First-principles data

DFT-r2SCAN gives Ti6O [P-31m] (+2% biaxial strain in the (11-20) plane, other dimensions held) (remark: without LO-TO splitting) an ω_max(Γ) of 479 cm^-1.

vdW-DF-cx predicts that In3SeS [P2/m] (remark: doubtful: it includes the strain energy of another functional's geometry) has an energy relative to the composition-weighted average of In3Se2 and In3S2 in their R-3m forms of 4.983 meV atom⁻¹.

PET-MAD-S 1.6+D3(BJ) (machine-learned potential) predicts that monoclinic BaSr2CaTe4 [P2/m] has a min. optical phonon freq. at Γ (imag. as negative) of 46.24 cm^-1, a direction-averaged lattice contribution to the thermal conductivity at room temperature of 4.628 W/(m K) and an average lattice thermal conductivity of the isotopically pure crystal at room temperature of 4.690 W/(m K).

SevenNet-l3i5 (machine-learned potential) gives tetragonal In4NP2Sb [P-4m2] an incompressibility of 61 GPa.